Relaxed structures from a DFT study of Pd on Al's site in YAl3N4 (Cm)

They can include metastable forms and reference structures, such as a clean host or a free molecule. Learned potentials proposed many of the starting structures, and made any amorphous part.

A periodic cell (Al26N36PdY9, charge +1, atomic moments summing to 1.7 μB), relaxed in r2SCAN with forces of up to 0.20 eV/Å left:
72
Lattice="0 -9.8123 0 9.1326 0 5.0285 -8.6343 -4.9061 5.0669" pbc="T T T"
N 0.167 -8.234 1.311
N 0.162 -1.587 1.312
N 0.148 -4.909 1.377
Al 1.872 -8.196 2.085
Al 1.849 -4.907 2.103
Al 1.869 -1.62 2.084
Al -1.296 -8.174 2.47
Al -1.342 -4.908 2.461
Al -1.297 -1.642 2.474
Pd 4.902 -9.815 2.745
N -1.197 -9.813 3.427
N 4.755 -4.908 3.416
N 4.728 -7.929 3.538
N -1.215 -6.549 3.453
N -1.218 -3.272 3.457
N 4.726 -1.885 3.541
N 6.907 -9.811 3.839
N 1.274 -8.173 3.938
N 1.269 -1.642 3.937
N -4.591 -9.812 3.973
N -4.671 -6.529 3.967
N 1.302 -4.907 3.972
N -4.676 -3.283 3.965
Al -5.51 -11.431 4.469
Al 0.405 -9.813 4.455
Al -5.509 -8.192 4.471
Al 6.306 -8.039 4.546
Al 0.407 -6.542 4.469
Al -5.565 -4.907 4.523
Al 6.367 -4.906 4.457
Al 0.406 -3.276 4.47
Al 6.306 -1.772 4.547
Y -2.757 -13.067 5.032
Y 8.918 -9.816 4.99
Y -2.751 -6.549 5.033
Y 3.248 -4.91 5.029
Y 3.168 -11.457 5.06
Y -8.555 -11.443 5.09
Y -2.653 -9.811 5.051
Y -8.555 -8.187 5.089
Y 3.175 -8.17 5.061
N -2.377 -4.902 6.314
N -2.543 -11.46 6.397
N 3.389 -9.815 6.387
N -2.544 -8.161 6.399
N 3.358 -6.53 6.398
N 3.358 -3.286 6.393
N -5.823 -11.437 6.507
N 0.118 -9.811 6.495
N -5.823 -8.189 6.508
N 6.057 -8.164 6.516
N 0.157 -6.552 6.527
N 6.029 -4.906 6.498
N 0.16 -3.257 6.528
N 6.057 -1.652 6.518
N -5.79 -4.909 6.573
Al -0.831 -11.447 7.143
Al 5.088 -9.814 7.13
Al -0.831 -8.174 7.144
Al 5.058 -6.527 7.136
Al -0.714 -4.904 7.066
Al 5.057 -3.286 7.135
Al -4.064 -11.377 7.456
Al 1.891 -9.812 7.487
Al -4.064 -8.249 7.457
Al 1.904 -6.548 7.528
Al 1.906 -3.267 7.529
N 2.021 -11.43 8.473
N 2.023 -8.195 8.473
N 1.911 -4.908 8.556
N -1.348 -11.432 9.028
N -1.35 -8.19 9.028

A periodic cell (Al26N36PdY9, charge +3), relaxed in r2SCAN with forces of up to 0.71 eV/Å left:
72
Lattice="0 -9.8123 0 9.1326 0 5.0285 -8.6343 -4.9061 5.0669" pbc="T T T"
Y -0.004 -9.813 0.14
N 0.116 -8.114 1.382
N 0.138 -4.91 1.428
N 0.115 -1.704 1.381
Al 1.847 -4.907 2.135
Al 1.748 -7.981 2.166
Al 1.747 -1.835 2.165
Al -1.354 -8.137 2.524
Al -1.363 -4.907 2.512
Al -1.354 -1.679 2.523
N -1.153 -9.815 3.408
N 4.776 -4.907 3.408
N 4.902 -7.951 3.505
N 4.904 -1.861 3.498
N -1.303 -6.525 3.582
N -1.303 -3.29 3.583
N -4.58 -9.811 3.943
N -4.614 -6.524 3.95
N -4.614 -3.281 3.949
N 1.306 -8.145 3.985
N 1.294 -4.906 4.002
N 1.308 -1.663 3.983
Al -5.582 -4.906 4.195
Al -5.472 -11.432 4.439
Al -5.471 -8.19 4.438
Al 0.432 -9.812 4.47
Al 6.449 -8.054 4.542
Al 0.381 -6.525 4.51
Al 6.386 -4.905 4.459
Al 0.384 -3.287 4.508
Al 6.448 -1.757 4.539
Y -2.641 -9.812 4.994
Y 3.299 -8.169 4.992
Y 3.27 -4.907 5.032
Y 3.301 -1.643 4.99
Y -8.547 -11.405 5.064
Y -8.547 -8.228 5.065
Y -2.771 -6.387 5.243
Y -2.77 -3.433 5.242
N -2.548 -11.498 6.329
N 3.408 -9.813 6.331
N -2.548 -8.133 6.329
N -6.032 -4.908 6.29
N -4.72 -4.912 6.347
N 3.404 -6.554 6.384
N 3.406 -3.26 6.38
N -5.801 -11.441 6.539
N 0.119 -9.812 6.478
N -5.803 -8.184 6.537
N 6.088 -8.165 6.499
N 0.116 -6.557 6.507
N 6.055 -4.907 6.49
N 0.119 -3.25 6.505
N 6.086 -1.648 6.499
Al -0.832 -11.424 7.127
Al 5.105 -9.811 7.099
Al -0.832 -8.2 7.127
Al 5.124 -6.547 7.118
Al 5.124 -3.265 7.118
Al 1.919 -12.979 7.438
Al 1.921 -9.812 7.443
Al 1.919 -6.646 7.44
Al -0.192 -4.903 7.39
Al -4.014 -11.378 7.471
Al -4.016 -8.25 7.469
Pd -3.511 -4.902 7.777
N 1.764 -4.906 8.333
N 2.051 -11.42 8.457
N 2.052 -8.205 8.458
N -1.426 -4.905 8.931
N -1.309 -11.398 8.996
N -1.309 -8.224 8.996

A periodic cell (Al26N36PdY9, charge +3, atomic moments summing to 1.6 μB), relaxed in r2SCAN with forces of up to 0.36 eV/Å left:
72
Lattice="0 -9.8123 0 9.1326 0 5.0285 -8.6343 -4.9061 5.0669" pbc="T T T"
Y 0.056 -9.814 0.152
N 0.111 -8.101 1.375
N 0.115 -4.907 1.434
N 0.109 -1.714 1.375
Al 1.776 -8.036 2.134
Al 1.823 -4.906 2.146
Al 1.774 -1.775 2.132
Al -1.351 -8.136 2.519
Al -1.379 -4.907 2.532
Al -1.352 -1.678 2.521
N -1.131 -9.813 3.396
N 4.98 -7.946 3.422
N 4.738 -4.909 3.437
N 4.993 -1.87 3.413
N -1.327 -6.534 3.594
N -1.328 -3.28 3.595
N -4.593 -9.809 3.928
N -4.628 -6.536 3.945
N -4.627 -3.271 3.944
N 1.329 -8.143 3.979
N 1.264 -4.905 4.007
N 1.332 -1.666 3.979
Al -5.558 -4.906 4.267
Al -5.481 -11.427 4.436
Al -5.481 -8.194 4.436
Al 0.45 -9.812 4.468
Al 0.368 -6.537 4.508
Al 6.358 -4.905 4.483
Al 0.368 -3.274 4.509
Al 6.483 -8.057 4.58
Al 6.488 -1.75 4.582
Y -2.636 -9.818 4.95
Y 3.336 -8.163 4.948
Y 3.342 -1.653 4.943
Y -8.553 -11.389 5.066
Y -8.554 -8.238 5.066
Y 3.219 -4.909 5.057
Y -2.811 -6.408 5.272
Y -2.816 -3.413 5.27
N -2.565 -11.461 6.324
N 3.39 -9.817 6.283
N -2.564 -8.174 6.322
N 3.395 -6.585 6.361
N -6.027 -4.907 6.363
N -4.641 -4.91 6.354
N 3.394 -3.231 6.357
N -5.815 -11.43 6.528
N 0.115 -9.812 6.478
N -5.816 -8.194 6.53
N 6.067 -8.169 6.5
N 0.104 -6.567 6.516
N 6.033 -4.905 6.502
N 0.107 -3.245 6.517
N 6.066 -1.644 6.502
Al -0.846 -11.417 7.12
Al 5.079 -9.812 7.095
Al -0.845 -8.209 7.119
Al 5.106 -6.547 7.127
Al 5.104 -3.263 7.127
Al 1.92 -12.969 7.439
Al -4.046 -11.338 7.437
Al 1.914 -9.813 7.422
Al -4.046 -8.295 7.435
Al 1.921 -6.653 7.441
Al -0.177 -4.906 7.403
Pd -3.365 -4.906 7.878
N 1.787 -4.905 8.327
N 2.045 -11.409 8.455
N 2.045 -8.215 8.455
N -1.329 -11.389 9.001
N -1.33 -8.231 8.999
N -1.39 -4.904 8.988

A periodic cell (Al26N36PdY9, charge -3), relaxed in r2SCAN with forces of up to 0.22 eV/Å left:
72
Lattice="0 -9.8123 0 9.1326 0 5.0285 -8.6343 -4.9061 5.0669" pbc="T T T"
Y 0.152 -9.784 0.085
N 0.044 -8.069 1.36
N 0.129 -4.894 1.411
N 0.114 -1.66 1.395
Al 1.795 -8.139 2.038
Al 1.854 -4.894 2.108
Al 1.891 -1.551 2.084
Pd 4.073 -0.343 2.383
Al -1.381 -8.135 2.494
Al -1.366 -4.9 2.506
Al -1.333 -1.644 2.517
N 4.766 -4.876 3.396
N -1.214 -9.786 3.458
N -1.263 -6.519 3.514
N -1.27 -3.28 3.516
N 4.795 -7.913 3.582
N 4.876 -1.899 3.659
N 1.249 -8.155 3.922
N -4.671 -6.52 3.928
N -4.651 -3.264 3.928
N 1.203 -11.454 3.964
N -4.631 -9.807 3.965
N 1.305 -4.897 3.989
Al -5.59 -4.879 4.37
Al 6.374 -4.884 4.433
Al -5.511 -11.449 4.469
Al 0.392 -9.799 4.465
Al -5.511 -8.167 4.465
Al 6.372 -8.161 4.462
Al 0.379 -6.532 4.5
Al 0.367 -3.269 4.507
Al 6.438 -1.632 4.53
Y 3.234 -8.229 4.939
Y 3.206 -1.613 4.938
Y 3.288 -4.916 5.016
Y -8.599 -11.387 5.063
Y -2.706 -9.798 5.052
Y -8.534 -8.171 5.111
Y -2.779 -13.141 5.181
Y -2.784 -6.488 5.165
N -6.27 -14.601 6.146
N 3.365 -6.581 6.333
N 3.377 -3.254 6.341
N -2.523 -11.415 6.394
N 3.392 -9.834 6.369
N -2.511 -8.19 6.412
N -2.369 -4.915 6.425
N -5.822 -11.423 6.514
N 0.142 -9.802 6.506
N -5.835 -8.199 6.491
N 0.161 -6.577 6.516
N 6.022 -4.903 6.49
N 0.151 -3.23 6.52
N 6.036 -8.174 6.551
N 6.075 -1.628 6.572
Al -0.824 -11.435 7.135
Al 5.079 -9.816 7.119
Al 5.05 -6.56 7.109
Al 5.068 -3.241 7.11
Al -0.814 -8.171 7.156
Al -0.763 -4.907 7.208
Al 1.896 -6.565 7.438
Al 1.894 -3.25 7.44
Al -3.997 -11.407 7.534
Al 1.915 -9.814 7.469
Al -4.009 -8.154 7.523
N 1.948 -4.909 8.344
N 2.024 -11.444 8.468
N 2.028 -8.186 8.461
N -1.344 -11.405 9.001
N -1.288 -8.201 9.039
N -1.318 -14.703 9.09

A periodic cell (Al26N36PdY9, charge -2, atomic moments summing to 0.8 μB), relaxed in r2SCAN with forces of up to 0.17 eV/Å left:
72
Lattice="0 -9.8123 0 9.1326 0 5.0285 -8.6343 -4.9061 5.0669" pbc="T T T"
Y 0.124 -9.816 0.104
N 0.055 -8.091 1.363
N 0.127 -4.91 1.394
N 0.057 -1.729 1.364
Al 1.789 -8.163 2.055
Al 1.846 -4.909 2.102
Al 1.792 -1.652 2.055
Al -1.38 -8.148 2.487
Al -1.359 -4.91 2.502
Al -1.379 -1.669 2.488
N -1.195 -9.814 3.428
N 4.744 -4.906 3.407
N 4.81 -7.964 3.533
N -1.266 -6.532 3.519
N -1.265 -3.286 3.519
N 4.812 -1.849 3.533
N 1.27 -8.167 3.934
N 1.27 -1.646 3.933
N -4.634 -9.814 3.961
N 7.315 -9.813 4.033
N -4.656 -6.53 3.952
N 1.296 -4.907 3.977
N -4.657 -3.288 3.955
Al -5.59 -4.909 4.428
Al 6.353 -4.907 4.437
Al -5.51 -11.455 4.468
Al 0.408 -9.813 4.45
Al -5.509 -8.174 4.467
Al 6.386 -8.174 4.461
Al 0.384 -6.543 4.495
Al 0.384 -3.272 4.495
Al 6.389 -1.64 4.462
Y -2.693 -9.813 5.018
Y 3.255 -8.195 4.957
Y 3.263 -4.91 5.021
Y 3.253 -1.623 4.956
Y -8.598 -11.419 5.058
Y -8.596 -8.213 5.058
Y -2.76 -13.146 5.178
Y -2.763 -6.483 5.178
N 3.372 -6.564 6.349
N -6.289 -4.905 6.261
N -2.529 -11.421 6.378
N 3.384 -9.816 6.351
N -2.528 -8.207 6.38
N 3.373 -3.253 6.35
N -5.829 -11.442 6.51
N 0.139 -9.814 6.491
N -5.829 -8.187 6.51
N 6.031 -8.175 6.54
N 0.164 -6.579 6.515
N -2.342 -4.908 6.505
N 6.026 -4.908 6.499
N 0.164 -3.236 6.513
N 6.031 -1.641 6.541
Al -0.829 -11.441 7.128
Al 5.068 -9.815 7.113
Al -0.828 -8.186 7.13
Al 5.059 -6.556 7.125
Al 5.06 -3.261 7.126
Al -0.707 -4.908 7.238
Pd -4.325 -4.917 7.283
Al -4.012 -11.421 7.509
Al 1.914 -9.815 7.459
Al -4.012 -8.205 7.508
Al 1.901 -6.566 7.458
Al 1.901 -3.25 7.459
N 1.945 -4.909 8.386
N 2.029 -11.439 8.464
N 2.029 -8.19 8.463
N -1.353 -11.417 8.999
N -1.352 -8.208 9.001

A periodic cell (Al26N36PdY9, atomic moments summing to 0.8 μB), relaxed in r2SCAN with forces of up to 0.17 eV/Å left:
72
Lattice="0 -9.8123 0 9.1326 0 5.0285 -8.6343 -4.9061 5.0669" pbc="T T T"
Y 0.138 -9.826 0.118
N 0.065 -8.093 1.355
N 0.125 -4.919 1.373
N 0.062 -1.746 1.354
Al 1.767 -8.144 2.076
Al 1.834 -4.911 2.097
Al 1.765 -1.686 2.074
Al -1.381 -8.156 2.467
Al -1.355 -4.916 2.483
Al -1.381 -1.67 2.468
N -1.181 -9.82 3.402
N 4.843 -8.049 3.429
N 4.716 -4.907 3.433
N 4.818 -1.752 3.427
N -1.259 -6.542 3.51
N -1.256 -3.289 3.505
N -4.638 -9.815 3.947
N 7.336 -9.813 4.047
N 1.293 -8.167 3.954
N -4.628 -6.534 3.982
N 1.282 -4.91 3.968
N -4.631 -3.291 3.985
N 1.288 -1.653 3.951
Al -5.574 -4.913 4.427
Al -5.512 -11.451 4.471
Al 0.414 -9.816 4.454
Al -5.514 -8.18 4.474
Al 6.423 -8.183 4.47
Al 0.392 -6.546 4.489
Al 6.335 -4.907 4.459
Al 0.391 -3.275 4.488
Al 6.412 -1.626 4.466
Y -2.686 -9.799 4.974
Y 3.271 -8.18 4.974
Y 3.258 -1.642 4.98
Y -2.714 -13.118 5.145
Y 3.213 -4.912 5.052
Y -2.719 -6.479 5.156
N 3.364 -9.813 6.33
N -2.546 -11.401 6.353
N -2.551 -8.199 6.356
N 3.374 -6.574 6.364
N -6.212 -4.922 6.359
N 3.378 -3.252 6.365
N -5.821 -11.453 6.525
N 0.123 -9.81 6.496
N -5.822 -8.187 6.526
N 6.016 -8.175 6.505
N 0.131 -6.559 6.516
N 6.024 -4.91 6.5
N 0.136 -3.249 6.514
N 6.013 -1.644 6.508
N -2.399 -4.883 6.609
Al -0.845 -11.427 7.122
Al 5.053 -9.816 7.105
Al -0.85 -8.189 7.122
Al 5.07 -6.55 7.138
Al 5.071 -3.273 7.136
Al -0.689 -4.901 7.269
Pd -4.229 -4.884 7.394
Al -4.027 -11.393 7.466
Al 1.902 -9.812 7.463
Al -4.034 -8.228 7.468
Al 1.89 -6.573 7.467
Al 1.894 -3.246 7.468
N 1.958 -4.91 8.405
N 2.028 -11.442 8.463
N 2.023 -8.186 8.468
N -1.392 -11.421 8.994
N -1.406 -8.197 8.991
Y 0.521 -11.425 10.068
Y 0.507 -8.224 10.067

A periodic cell (Al26N36PdY9, atomic moments summing to 2.5 μB), relaxed in r2SCAN with forces of up to 0.22 eV/Å left:
72
Lattice="0 -9.8123 0 9.1326 0 5.0285 -8.6343 -4.9061 5.0669" pbc="T T T"
Y 0.088 -0.004 0.054
N 0.097 -8.126 1.342
N 0.095 -1.694 1.343
N 0.144 -4.909 1.365
Al 1.794 -8.139 2.074
Al 1.849 -4.909 2.096
Al 1.792 -1.677 2.074
Al -1.357 -8.166 2.464
Al -1.34 -4.91 2.47
Al -1.358 -1.653 2.465
N -1.192 -9.815 3.419
N 4.725 -4.908 3.428
N 4.788 -8.014 3.51
N -1.232 -6.542 3.471
N -1.233 -3.279 3.472
N 4.788 -1.801 3.508
N 1.284 -8.171 3.942
N 1.283 -1.645 3.942
N -4.632 -9.814 3.964
N -4.641 -6.532 3.965
N 1.291 -4.908 3.965
N -4.642 -3.284 3.966
Al -5.564 -4.909 4.409
Al -5.515 -11.451 4.47
Al 0.406 -9.814 4.455
Al -5.515 -8.178 4.47
Al 6.391 -8.173 4.495
Al 0.395 -6.542 4.48
Al 6.335 -4.907 4.457
Al 0.393 -3.276 4.481
Al 6.392 -1.64 4.494
Y -2.686 -9.812 5.012
Y 3.225 -8.18 5.022
Y 3.228 -4.911 5.041
Y 3.224 -1.641 5.021
Y -2.721 -13.098 5.087
Y -2.72 -6.526 5.087
N -2.549 -11.431 6.375
N 3.371 -9.817 6.369
N -2.55 -8.194 6.375
N 3.369 -6.556 6.375
N -6.097 -4.908 6.368
N -2.424 -4.907 6.435
N 3.368 -3.265 6.374
N -5.813 -11.451 6.524
N 0.121 -9.812 6.499
N -5.815 -8.179 6.523
N 6.031 -8.177 6.518
N 0.128 -6.561 6.51
N 6.028 -4.908 6.498
N 0.129 -3.252 6.511
N 6.03 -1.641 6.518
Al -0.848 -11.44 7.129
Al 5.064 -9.815 7.121
Al -0.849 -8.185 7.13
Al 5.068 -6.548 7.125
Al 5.067 -3.269 7.125
Al -0.751 -4.907 7.204
Al -4.028 -11.403 7.486
Al 1.893 -9.815 7.477
Al -4.029 -8.226 7.485
Al 1.881 -6.561 7.47
Pd -4.193 -4.906 7.498
Al 1.882 -3.255 7.472
N 1.963 -4.909 8.414
N 2.016 -11.446 8.471
N 2.015 -8.184 8.469
N -1.397 -11.431 9.004
N -1.397 -8.194 9.004
N -1.353 -4.906 9.067
Y 0.517 -11.426 10.078
Y 0.518 -8.205 10.078

A periodic cell (Al26N36PdY9, charge +2, atomic moments summing to 0.7 μB), relaxed in r2SCAN with forces of up to 0.31 eV/Å left:
72
Lattice="0 -9.8123 0 9.1326 0 5.0285 -8.6343 -4.9061 5.0669" pbc="T T T"
Y -0.006 -9.816 0.139
N 0.118 -8.115 1.379
N 0.123 -4.909 1.436
N 0.117 -1.702 1.383
Al 1.795 -8.061 2.124
Al 1.839 -4.906 2.136
Al 1.795 -1.751 2.125
Al -1.35 -8.134 2.518
Al -1.376 -4.907 2.526
Al -1.352 -1.681 2.521
N -1.151 -9.813 3.406
N 4.765 -4.907 3.423
N 4.907 -7.933 3.473
N 4.911 -1.879 3.468
N -1.32 -6.528 3.59
N -1.321 -3.287 3.591
N -4.587 -9.809 3.931
N -4.629 -6.537 3.943
N -4.63 -3.269 3.943
N 1.307 -8.147 3.969
N 1.284 -4.905 4.003
N 1.31 -1.664 3.971
Al -5.562 -4.906 4.305
Al -5.477 -11.427 4.439
Al -5.478 -8.194 4.44
Al 0.439 -9.813 4.461
Al 6.438 -8.037 4.543
Al 0.374 -6.533 4.501
Al 6.385 -4.905 4.464
Al 0.374 -3.279 4.503
Al 6.44 -1.775 4.541
Y -2.646 -9.818 4.976
Y 3.305 -8.172 4.96
Y 3.253 -4.907 5.04
Y 3.308 -1.643 4.958
Y -8.541 -11.399 5.075
Y -8.539 -8.229 5.077
Y -2.812 -6.393 5.274
Y -2.818 -3.423 5.271
N -2.549 -11.475 6.329
N 3.403 -9.814 6.308
N -2.549 -8.158 6.328
N -4.635 -4.909 6.33
N 3.395 -6.566 6.364
N -6.038 -4.906 6.363
N 3.395 -3.249 6.363
N -5.811 -11.432 6.521
N 0.122 -9.813 6.473
N -5.81 -8.192 6.522
N 6.076 -8.16 6.502
N 0.117 -6.564 6.511
N 6.044 -4.905 6.496
N 0.119 -3.25 6.513
N 6.076 -1.653 6.503
Al -0.833 -11.423 7.125
Al 5.096 -9.812 7.09
Al -0.833 -8.205 7.125
Al 5.103 -6.544 7.123
Al 5.102 -3.266 7.124
Al 1.926 -12.989 7.448
Al 1.922 -9.813 7.432
Al 1.927 -6.634 7.449
Al -0.231 -4.907 7.384
Al -4.022 -11.362 7.463
Al -4.022 -8.265 7.463
Pd -3.343 -4.904 7.798
N 1.782 -4.906 8.353
N 2.047 -11.415 8.455
N 2.047 -8.209 8.454
N -1.3 -11.391 8.999
N -1.297 -8.233 9
N -1.423 -4.906 8.966

A periodic cell (Al26N36PdY9, charge -1), relaxed in r2SCAN with forces of up to 0.14 eV/Å left:
72
Lattice="0 -9.8123 0 9.1326 0 5.0285 -8.6343 -4.9061 5.0669" pbc="T T T"
N 0.148 -8.146 1.311
N 0.159 -4.86 1.317
N 0.128 -1.591 1.295
Al 1.867 -8.173 2.035
Al 1.847 -1.601 2.033
Al 1.866 -4.876 2.061
Al -1.333 -8.144 2.439
Al -1.318 -4.874 2.436
Al -1.33 -1.622 2.452
Al 4.547 -0.024 2.551
N -1.215 -9.779 3.419
N -1.193 -6.506 3.408
N 4.707 -4.914 3.425
N -1.21 -3.251 3.442
N 4.641 -8.14 3.454
N 4.621 -1.69 3.501
N 1.288 -1.579 3.848
N 1.306 -8.183 3.859
N 1.321 -4.876 3.913
N -4.621 -9.808 3.974
N -4.607 -6.522 3.994
N -4.573 -3.296 4.031
N 6.963 -9.778 4.207
Al 0.408 -9.787 4.414
Al 0.441 -6.545 4.38
Al 6.328 -4.904 4.446
Al 0.431 -3.212 4.437
Al -5.49 -11.462 4.489
Al -5.5 -8.17 4.485
Al 6.246 -8.106 4.505
Al -5.528 -4.91 4.485
Al 6.239 -1.67 4.52
Y -2.694 -9.862 5.044
Y 9.033 -9.762 4.992
Y 3.105 -11.489 5.098
Y 3.149 -8.17 5.061
Y -2.648 -6.559 5.08
Y 3.225 -4.902 5.054
Y -2.603 -3.375 5.164
N 0.316 -12.777 6.33
N 0.268 -6.791 6.282
N -2.554 -11.488 6.408
N 3.368 -9.819 6.383
N -2.583 -8.216 6.396
N 3.412 -6.535 6.391
N 3.412 -3.305 6.438
N -5.811 -11.43 6.504
N 0.119 -9.792 6.5
N -5.813 -8.157 6.499
N 6.017 -8.142 6.547
N -5.807 -4.896 6.495
N 6.053 -4.898 6.499
N -2.6 -5.015 6.551
N 6.025 -1.648 6.561
Al -0.803 -11.444 7.098
Al 5.07 -9.809 7.133
Al -0.85 -8.189 7.103
Al 5.093 -6.522 7.154
Al 5.098 -3.278 7.179
Al 1.897 -6.582 7.44
Pd -0.781 -5.314 7.426
Al 1.84 -3.25 7.439
Al -4.059 -11.444 7.501
Al 1.885 -9.819 7.498
Al -4.064 -8.183 7.514
N 1.915 -4.931 8.426
N 2.036 -11.453 8.493
N 2.029 -8.182 8.474
N -1.422 -11.441 9.001
N -1.442 -8.173 9.007
Y 0.515 -11.413 10.072
Y 0.503 -8.137 10.056

A periodic cell (Al26N36PdY9, charge -1, atomic moments summing to 1.7 μB), relaxed in r2SCAN with forces of up to 0.12 eV/Å left:
72
Lattice="0 -9.8123 0 9.1326 0 5.0285 -8.6343 -4.9061 5.0669" pbc="T T T"
N 0.128 -8.21 1.274
N 0.169 -4.906 1.316
N 0.127 -1.604 1.273
Al 1.834 -8.203 2.03
Al 1.834 -1.609 2.028
Al 1.873 -4.905 2.057
Al -1.329 -8.18 2.427
Al -1.314 -4.907 2.423
Al -1.328 -1.632 2.427
Al 4.481 -9.811 2.539
N -1.224 -9.812 3.426
N -1.184 -6.537 3.403
N 4.723 -4.906 3.398
N -1.187 -3.276 3.403
N 4.626 -8.132 3.483
N 4.624 -1.677 3.483
N 1.28 -8.202 3.862
N 1.333 -4.905 3.917
N 1.277 -1.609 3.86
N -4.618 -9.812 3.974
N -4.59 -6.536 3.994
N -4.59 -3.277 3.994
N 6.976 -9.811 4.155
Al 0.398 -9.812 4.41
Al 0.439 -6.558 4.409
Al 6.34 -4.906 4.426
Al 0.437 -3.255 4.407
Al -5.491 -11.455 4.484
Al -5.491 -8.169 4.484
Al 6.246 -8.148 4.506
Al -5.505 -4.907 4.502
Al 6.245 -1.662 4.506
Y 3.254 -4.91 5.034
Y 3.121 -11.47 5.075
Y -2.695 -9.812 5.059
Y 3.126 -8.161 5.076
Y -2.643 -6.508 5.074
Y -2.642 -3.304 5.076
N 0.301 -12.868 6.355
N -2.557 -11.466 6.401
N 3.374 -9.816 6.382
N -2.558 -8.159 6.401
N 0.301 -6.758 6.354
N 3.421 -6.524 6.395
N 3.421 -3.294 6.395
N -5.818 -11.453 6.497
N 0.127 -9.813 6.495
N -5.817 -8.171 6.497
N 6.022 -8.155 6.548
N -5.835 -4.906 6.517
N -2.777 -4.907 6.451
N 6.063 -4.907 6.482
N 6.024 -1.657 6.547
Al -0.825 -11.446 7.109
Al 5.078 -9.813 7.128
Al -0.826 -8.178 7.109
Pd -0.815 -4.908 7.124
Al 5.101 -6.533 7.151
Al 5.101 -3.281 7.151
Al -4.059 -11.458 7.501
Al 1.899 -9.813 7.501
Al -4.059 -8.166 7.502
Al 1.916 -6.549 7.466
Al 1.917 -3.265 7.469
N 2.035 -11.451 8.48
N 2.035 -8.176 8.478
N 2.028 -4.908 8.46
N -1.421 -11.46 8.994
N -1.423 -8.163 8.994
Y 0.397 -4.907 9.97
Y 0.515 -11.45 10.069
Y 0.514 -8.175 10.067

A periodic cell (Al26N36PdY9, charge +1), relaxed in r2SCAN with forces of up to 0.13 eV/Å left:
72
Lattice="0 -9.8123 0 9.1326 0 5.0285 -8.6343 -4.9061 5.0669" pbc="T T T"
N 0.142 -8.183 1.325
N 0.146 -4.895 1.337
N 0.14 -1.615 1.325
Al 1.855 -8.171 2.061
Al 1.862 -4.897 2.059
Al 1.854 -1.622 2.058
Al -1.346 -4.898 2.427
Al -1.339 -8.166 2.451
Al -1.339 -1.631 2.455
Al 4.502 -9.801 2.59
N -1.231 -9.803 3.429
N -1.231 -6.53 3.439
N 4.728 -4.896 3.393
N -1.236 -3.273 3.445
N 4.635 -8.118 3.467
N 4.631 -1.672 3.471
N 1.278 -8.181 3.907
N 1.316 -4.897 3.915
N 1.27 -1.616 3.903
N -4.625 -9.803 3.97
N -4.608 -6.514 3.998
N -4.612 -3.281 3.997
N 6.977 -9.801 4.094
Al 0.39 -9.803 4.424
Al 0.427 -6.533 4.387
Al 6.333 -4.897 4.437
Al 0.423 -3.266 4.387
Al -5.503 -11.44 4.485
Al -5.503 -8.165 4.487
Al 6.235 -8.103 4.509
Al -5.536 -4.9 4.502
Al 6.234 -1.688 4.511
Y 9.032 -9.805 5.017
Y 3.244 -4.898 5.027
Y 3.138 -11.464 5.085
Y -8.616 -11.44 5.06
Y -2.706 -9.8 5.05
Y 3.148 -8.15 5.085
Y -2.677 -6.475 5.091
Y -2.686 -3.313 5.097
N -2.563 -11.472 6.384
N 3.366 -9.807 6.386
N -2.566 -8.126 6.384
N 0.249 -6.644 6.38
N 3.402 -6.506 6.404
N 3.403 -3.293 6.404
N 0.254 -3.15 6.382
N -5.821 -11.439 6.499
N 0.114 -9.803 6.499
N -5.822 -8.168 6.5
N 6.026 -8.154 6.523
N -5.791 -4.897 6.528
N 6.049 -4.897 6.483
N 6.029 -1.641 6.525
N -2.589 -4.899 6.624
Al -0.856 -11.425 7.13
Al 5.069 -9.805 7.13
Al -0.86 -8.182 7.131
Al 5.094 -6.517 7.145
Al 5.092 -3.276 7.146
Pd -0.767 -4.899 7.256
Al -4.072 -11.432 7.493
Al 1.895 -9.803 7.506
Al -4.073 -8.169 7.493
Al 1.929 -6.538 7.497
Al 1.932 -3.258 7.5
N 2.017 -11.442 8.477
N 2.017 -8.164 8.476
N 1.939 -4.899 8.485
N -1.421 -11.452 8.997
N -1.425 -8.152 8.997
Y 0.514 -8.165 10.084

A periodic cell (Al26N36PdY9, charge +1, atomic moments summing to 1.6 μB), relaxed in r2SCAN with forces of up to 0.14 eV/Å left:
72
Lattice="0 -9.8123 0 9.1326 0 5.0285 -8.6343 -4.9061 5.0669" pbc="T T T"
N 0.157 -8.185 1.333
N 0.143 -4.909 1.35
N 0.156 -1.636 1.332
Al 1.871 -8.177 2.062
Al 1.856 -4.907 2.074
Al 1.87 -1.639 2.061
Al -1.332 -8.18 2.45
Al -1.348 -4.909 2.442
Al 4.571 -9.81 2.547
Al -1.331 -1.639 2.451
N -1.212 -9.816 3.424
N 4.673 -8.142 3.445
N -1.235 -6.547 3.444
N 4.714 -4.905 3.416
N -1.236 -3.276 3.445
N 4.671 -1.665 3.447
N 1.291 -8.19 3.913
N 1.29 -4.908 3.942
N 1.286 -1.625 3.911
N -4.622 -9.814 3.967
N -4.629 -6.527 3.982
N -4.631 -3.289 3.981
N 7.047 -9.814 4.095
Al 0.402 -9.813 4.436
Al 0.413 -6.561 4.4
Al 6.325 -4.908 4.448
Al 0.411 -3.257 4.398
Al -5.509 -11.444 4.489
Al -5.508 -8.183 4.49
Al 6.263 -8.109 4.493
Al -5.54 -4.909 4.475
Al 6.263 -1.707 4.494
Y -2.696 -9.804 5.037
Y 9.078 -9.816 5.035
Y 3.221 -4.912 5.038
Y 3.173 -11.461 5.056
Y -8.621 -11.446 5.064
Y -8.621 -8.185 5.062
Y 3.178 -8.173 5.057
Y -2.698 -6.503 5.086
Y -2.702 -3.293 5.085
N 0.229 -12.886 6.41
N -2.57 -11.455 6.384
N 3.365 -9.818 6.382
N -2.571 -8.153 6.384
N 0.229 -6.738 6.414
N 3.391 -6.537 6.392
N 3.391 -3.285 6.391
N -5.815 -11.444 6.511
N 0.115 -9.811 6.499
N -5.814 -8.184 6.512
N 6.031 -8.17 6.51
N -5.773 -4.909 6.51
N -2.504 -4.898 6.549
N 6.039 -4.909 6.489
N 6.034 -1.647 6.511
Al -0.864 -11.402 7.127
Al 5.067 -9.816 7.127
Al -0.865 -8.218 7.128
Al 5.085 -6.534 7.136
Al 5.084 -3.284 7.136
Pd -0.682 -4.903 7.259
Al -4.063 -11.434 7.497
Al 1.892 -9.813 7.501
Al -4.063 -8.186 7.498
Al 1.92 -6.585 7.489
Al 1.92 -3.231 7.49
N 1.909 -4.909 8.429
N 2.017 -11.44 8.492
N 2.018 -8.188 8.492
N -1.42 -11.447 8.996
N -1.422 -8.18 8.996
